Computed values

## TiNbW2S4Se4 (P-6m2)
r²SCAN+rVV10 results
energy of formation: -0.99 eV/atom

## ordered Si2.5Ge0.5C2 (I-4m2)
SCAN results
remark: doubtful: it includes the strain energy of another functional's geometry
energy of formation: -0.02 eV/atom

## Pt3CoSiGe3 (Pm)
PBE results
remark: doubtful: it includes the strain energy of another functional's geometry
energy of formation: -0.46 eV/atom

## RbInS2 (I4/mcm)
PBEsol results
energy of formation: -0.95 eV/atom